Computed values

Calculations on monoclinic Hf2H4Se3S [Cm, no. 8] with r²SCAN+D3(BJ) (remark: doubtful) yield a harmonic average of the effective mass of holes over crystal directions of 0.311 mₑ.

With AM05, we obtain for rhombohedral Li3NbSeTe3 [R3m, no. 160] (remark: doubtful: the gap is so narrow that the bands may be inverted) a harmonic average of the effective mass of holes over crystal directions of 0.256 mₑ.

Calculations on orthorhombic Cs5NaH4F2 [Cmmm, no. 65] with r2SCAN yield a harmonic average of the effective mass of holes over crystal directions of 0.934 mₑ and a highest Γ-point phonon frequency of the simulation cell of 720.8 cm^-1.

With r²SCAN+D4, we obtain for tetragonal calcium silver indium telluride Ca2AgInTe4 [I-42m, no. 121] (remark: doubtful) a harmonic average of the effective mass of holes over crystal directions of 1.749 mₑ.

With HSEsol, we obtain for monoclinic AgSO3 [P21/m, no. 11] (remark: doubtful) a harmonic average of the effective mass of holes over crystal directions of 2.017 mₑ.

With LDA, we obtain for Tl4InBr3I2 [C2/m] a harmonic average of the effective mass of holes over crystal directions of 0.364 mₑ and an E_mix (ref. Tl5Br3I2 and In5Br3I2, both C2/m) of 0.751 meV per atom.

With r2SCAN, we obtain for monoclinic Cd2Zn2Se3Te [Pm, no. 6] a harmonic average of the effective mass of holes over crystal directions of 0.279 mₑ.

Calculations on monoclinic potassium zinc nickel selenide K4ZnNiSe4 [C2/m, no. 12] with LDA+U (remark: doubtful: the gap is so narrow that the bands may be inverted) yield a harmonic average of the effective mass of holes over crystal directions of 0.614 mₑ.

Calculations on monoclinic NaHSe [C2, no. 5] with EV93 (remark: doubtful) yield a harmonic average of the effective mass of holes over crystal directions of 1.594 mₑ.

Calculations on orthorhombic calcium platinum oxide Ca2PtO4 [Cmmm, no. 65] with r2SCAN (remark: doubtful) yield a harmonic average of the effective mass of holes over crystal directions of 1.744 mₑ.

With rVV10, we obtain for ZrSn3S4Se4 [P3m1] a harmonic average of the effective mass of holes over crystal directions of 0.743 mₑ.

Calculations on orthorhombic ordered Zn0.5Cd0.5At2 [P2221, no. 17] (2/2 SL) with r2SCAN yield a harmonic average of the effective mass of holes over crystal directions of 0.551 mₑ.

Calculations on monoclinic PdPtGe2S4Se2 [Cm, no. 8] with mTASK yield a harmonic average of the effective mass of holes over crystal directions of 0.978 mₑ.

With vdW-DF, we obtain for orthorhombic potassium sodium gold telluride KNaAu2Te2 [Amm2, no. 38] a harmonic average of the effective mass of holes over crystal directions of 0.735 mₑ.

Calculations on trigonal BaSr2HfSn2O9 [P3m1, no. 156] with r2SCAN (remark: doubtful) yield a harmonic average of the effective mass of holes over crystal directions of 1.171 mₑ.

Calculations on tetragonal AlBN2 [P-4m2, no. 115] with LDA (remark: doubtful) yield a harmonic average of the effective mass of holes over crystal directions of 0.740 mₑ.